DFT results

Compound & Functional & Remark & Result \\
\hline
Ru(0001): cyclo[C(CH2CH3)CH2CH2CHCHCH]* → cyclo[C(CH2CH3)CH2CHCHCHCH]* + H* & harmonic transition-state theory on r2SCAN+rVV10//rev-vdW-DF2 & the same calculation in rev-vdW-DF2 missed its lab check on barriers & log10(k_1/s⁻¹), forward step, T = 200 °C 13.0; log10(k_1/s⁻¹), forward step, T = 300 °C 13.1; log10(k_1/s⁻¹), forward step, T = 400 °C 13.1; log10 of the reverse reaction rate per site in s⁻¹ at unit coverages and 300 °C 4.9; log₁₀ of the surface reaction probability per collision from the gas phase at 300 °C 0.0 \\
the reaction MoOBr* → MoBr* + O* on Mo(111) & harmonic transition-state theory on r2SCAN+rVV10//rev-vdW-DF2 & the same calculation in rev-vdW-DF2 missed its lab check on barriers & log10(k_1/s⁻¹), forward step, T = 200 °C 4.2; log10(k_1/s⁻¹), forward step, T = 300 °C 5.7; log10(k_1/s⁻¹), forward step, T = 400 °C 6.8; log10 of the reverse reaction rate per site in s⁻¹ at unit coverages and 300 °C 6.6 \\